* Cr4Cu3O8 (P-1, No. 2): PBE+U average volume per atom 13.5 Å3/atom
* Zn3SSeTe (P3m1, No. 156), -0.75% (0001) biaxial strain: GLLB-SC electron band mass 0.13 m₀
* LiCd7 (P-6m2): GGA-PBEsol average volume per atom 20.1 Å3/atom
* CuZn (P4/mmm): DFT-LDA (remark: doubtful: it includes the strain energy of another functional's geometry) relative energy E_rel vs. the CuPt-type polymorph -34.06 meV per atom
* In6AlAs7 (I-4m2, No. 119), -3% [110] uniaxial strain: GGA-PBEsol average volume per atom 27.1 Å3/atom
* HfVSe4, sheet, uniaxial strain of +1% parallel to the shortest primitive vector: GGA-PBEsol calculated band gap 0.00 eV
* Ge5C (P-62m, No. 189), +2% (0001) biaxial strain: GGA-PBE average volume per atom 20.0 Å3/atom
* YScAlN3 (P3m1, No. 156), +1.2% [1-100] uniaxial strain: PET-OMAD-S (machine-learned potential) (remark: without LO-TO splitting) highest phonon wavenumber at q = 0 (without LO–TO splitting) 673 cm^-1
* ordered In0.5Ga0.5As (P3m1, No. 156), P = 6 GPa: revTPSS calculated band gap 0.15 eV [measured: In0.5Ga0.5As (alloy, F-43m): band gap 0.72 eV (polycrystal, 300 K, direct, n = 5e16 to 2.5e18 cm-3, photoconductivity)]
* LaAuO2 (R-3m, No. 166): PET-OMAD-S (machine-learned potential) wavenumber of the lowest-lying optical phonon at the Brillouin zone centre (negative if imaginary) 96.42 cm^-1
* In3Ga3AsSb5 (Cm, No. 8): GGA-PBE average volume per atom 32.0 Å3/atom
* Pb2ZrTiO6 (I4/m): DFT-LDA direction-averaged hole mass m_h (harmonic mean) 0.630 m₀
* Zr2InC MAX phase (P6_3/mmc, No. 194), +1.5% (0001) biaxial strain: MACE-MPA-0 (machine-learned potential) E_strained − E_unstrained 6.560 meV per atom, mean in-plane stress (negative in compression) 3.689 GPa
* Cs2Zn3N2Te (P6/mmm): MACE-MPA-0+D3(BJ) (machine-learned potential) formation energy per atom -0.13 eV per atom
* ZnSiO3 (R32): GGA-PBE (remark: doubtful) direction-averaged hole mass m_h (harmonic mean) 1.317 m₀
* ZnGeO3 (C2/m, No. 12), in the ZnSnO3 lattice: GGA-PBEsol mean nearest-neighbor separation 1.981 Å, ⟨d_NN⟩ (Ge site, 6-fold coordination) 2.042 Å
* Ta2Nb2C2TeS (Pmm2, No. 25): revPBE N(E) within ~0.2 eV of E_F 0.395 states/eV per atom
* ordered Cd0.5Hg0.5Se (P3m1, No. 156), -2.4% [1-100] uniaxial strain: PET-OMAD-S (machine-learned potential) E_strained − E_unstrained 1.830 meV per atom, longitudinal stress in uniaxial tension (+) or compression (−) -0.855 GPa
* Fe2CoPd (Cmmm): GGA-PBE N(E) within ~0.2 eV of E_F 0.886 states/eV per atom, mean carrier speed at the Fermi energy 3.007 10⁵ m/s, spin polarisation near the Fermi level -68.09 %, max. atomic spin moment m_s 2.763 μ_B
* AuAgAl (R3m, No. 160), in the AuAgIn lattice: TPSS N(E) within ~0.2 eV of E_F 0.331 states/eV per atom
* In3PSb2 (I-4m2, No. 119), +1% (001) biaxial strain: PET-MAD-S 1.6 (machine-learned potential) (remark: without LO-TO splitting) highest phonon wavenumber at q = 0 (without LO–TO splitting) 270 cm^-1
* ordered Ge1.5Si1.5N4 (Pm, No. 6), -2% (001) biaxial strain: mBJ electron band mass 0.40 m₀
* CdSeMoO6, sheet, +1.5% in-plane biaxial strain: HSE06@PBE valence band maximum below the vacuum level 9.65 eV
* BaSr2Zr3O9 (P4/mmm, No. 123): rigid-ion Morse (force field) wavenumber of the lowest-lying optical phonon at the Brillouin zone centre (negative if imaginary) 68.60 cm^-1